DFT results

Compound & Space group & Case & Theory & Remark & Lowest optical phonon frequency at Γ (imaginary shown as negative) [1/cm] \\
\hline
YScIn2N4 & P4/mmm & (001) in-plane biaxial strain of +1.2% & PBEsol & doubtful & -146.3 \\